Calculated properties

WMo3Se2Te6 (space group P3m1)
functional: rVV10
lattice constant a: 3.535 Å
lattice constant c: 27.97 Å
density: 7.654 g/cm³
mean distance to the nearest neighbour: 2.705 Å
shortest distance from W to its first shell of neighbours: 2.606 Å
longest distance from W to its first shell of neighbours: 2.765 Å

W2Mo2Se7Te (space group Cm, monoclinic), (100) plane strained biaxially by +1.5%
functional: r2SCAN+rVV10
lattice constant a: 27.07 Å
lattice constant b: 3.383 Å
lattice constant c: 5.852 Å
density: 7.869 g/cm³
mean distance to the nearest neighbour: 2.552 Å
shortest distance from Se to its first shell of neighbours: 2.526 Å